{"compound": "ferroelectric orthorhombic HfO₂", "system": "Sc substitutional on Hf, net spin 1 μB at charge 0 and 0 μB at charge -1", "method": "HISS", "remark": "the same atoms are lower as another defect; such values missed their lab check", "emission FWHM at 0 K for electron capture in charge state 0 [eV]": 0.56}